Computed values

With PBE, we obtain for WN (tungsten mononitride) (P63/mmc, No. 194) a theoretical density of 16.10 g/cm^3, an average nearest-neighbor distance ⟨dNN⟩ of 2.194 angstrom, a lattice parameter a of 2.848 angstrom, a unit cell dimension c of 5.811 angstrom and a W–neighbour distance averaged over the 6 closest atoms of 2.194 angstrom. Experiment gives WN (phase not stated) a density of 15940 kg/m³. With PBE, we obtain for zirconium hafnium tantalum germanide (Zr2HfTaGe4) (Pmmm, No. 47) (2/2 superlattice) a theoretical density of 9.263 g/cm^3, an average nearest-neighbor distance ⟨dNN⟩ of 2.729 angstrom, a lattice parameter a of 3.889 angstrom, a lattice parameter b of 4.991 angstrom, a unit cell dimension c of 15.38 angstrom and a Ta–neighbour distance averaged over the 4 closest atoms of 2.710 angstrom. With PBE, we obtain for CoNiSSe (P-6m2, No. 187) (4/4 superlattice) a theoretical density of 6.767 g/cm^3, an average nearest-neighbor distance ⟨dNN⟩ of 2.394 angstrom, a lattice parameter a of 3.519 angstrom, a unit cell dimension c of 20.93 angstrom, a Ni–neighbour distance averaged over the 8 closest atoms of 2.488 angstrom and a Co–neighbour distance averaged over the 8 closest atoms of 2.446 angstrom. Calculations on ordered Cs0.5Rb0.5SnBr3 (P4/mmm, No. 123) (1/1 superlattice) with PBE yield a theoretical density of 3.837 g/cm^3, an average nearest-neighbor distance ⟨dNN⟩ of 3.173 angstrom, a lattice parameter a of 5.867 angstrom, a unit cell dimension c of 11.76 angstrom, a Cs–neighbour distance averaged over the 12 closest atoms of 4.175 angstrom and a Rb–neighbour distance averaged over the 12 closest atoms of 4.127 angstrom. Calculations on Pt2NiPdGe2Si2 (Pm, No. 6) (1/1 superlattice) with PBEsol yield a theoretical density of 10.65 g/cm^3, an average nearest-neighbor distance ⟨dNN⟩ of 2.400 angstrom, a lattice parameter a of 5.492 angstrom, a lattice parameter b of 3.552 angstrom, a unit cell dimension c of 6.051 angstrom and an angle β between the conventional lattice vectors a and c of 90.07 °. With PBEsol, we obtain for In2MnAlO6 (P-3m1) (2 + 2 superlattice) a theoretical density of 6.017 g/cm^3, an average nearest-neighbor distance ⟨dNN⟩ of 1.960 angstrom, a lattice parameter a of 3.315 angstrom, a unit cell dimension c of 23.64 angstrom, a Mn–neighbour distance averaged over the 5 closest atoms of 1.921 angstrom and an Al–neighbour distance averaged over the 5 closest atoms of 1.900 angstrom. With PBE, we obtain for ScInAlGaO6 (R3, No. 146) (1/1 superlattice) a theoretical density of 5.420 g/cm^3, an average nearest-neighbor distance ⟨dNN⟩ of 1.965 angstrom, a lattice parameter a of 5.217 angstrom, a unit cell dimension c of 13.75 angstrom, an In–neighbour distance averaged over the 6 closest atoms of 2.209 angstrom and a Sc–neighbour distance averaged over the 6 closest atoms of 2.135 angstrom. With PBE, we obtain for ordered ZrMo0.5W0.5N2 (P-6m2, No. 187) (1/1 superlattice) a theoretical density of 8.325 g/cm^3, an average nearest-neighbor distance ⟨dNN⟩ of 2.116 angstrom, a lattice parameter a of 3.665 angstrom, a unit cell dimension c of 8.888 angstrom, a W–neighbour distance averaged over the 5 closest atoms of 2.151 angstrom and a Mo–neighbour distance averaged over the 5 closest atoms of 2.165 angstrom. Calculations on NbMoSe2S2 (Cm) (1 + 1 superlattice) with r2SCAN+D3(BJ) yield a theoretical density of 5.796 g/cm^3, an average nearest-neighbor distance ⟨dNN⟩ of 2.460 angstrom, a lattice parameter a of 12.43 angstrom, a lattice parameter b of 3.325 angstrom, a unit cell dimension c of 5.769 angstrom and an angle β between the conventional lattice vectors a and c of 98.92 °. With PBE, we obtain for ordered ZnSe0.25S0.25Te0.5 (P3m1, No. 156) (1/1 superlattice) a theoretical density of 5.113 g/cm^3, an average nearest-neighbor distance ⟨dNN⟩ of 2.486 angstrom, a lattice parameter a of 4.154 angstrom, a unit cell dimension c of 13.64 angstrom, a Se–neighbour distance averaged over the 4 closest atoms of 2.511 angstrom and a S–neighbour distance averaged over the 4 closest atoms of 2.453 angstrom. With PBE, we obtain for InGaAlAs2Sb (Pmn21, No. 31) (2/2 superlattice) a theoretical density of 4.820 g/cm^3, an average nearest-neighbor distance ⟨dNN⟩ of 2.567 angstrom, a lattice parameter a of 4.302 angstrom, a lattice parameter b of 8.538 angstrom, a unit cell dimension c of 18.12 angstrom and a Ga–neighbour distance averaged over the 4 closest atoms of 2.572 angstrom. Calculations on yttrium lutetium oxide (YLuO3) (P3m1, No. 156) (1/1 superlattice) with PBE yield a theoretical density of 7.833 g/cm^3, an average nearest-neighbor distance ⟨dNN⟩ of 2.246 angstrom, a lattice parameter a of 3.618 angstrom, a unit cell dimension c of 5.834 angstrom, an Y–neighbour distance averaged over the 7 closest atoms of 2.367 angstrom and a Lu–neighbour distance averaged over the 7 closest atoms of 2.342 angstrom.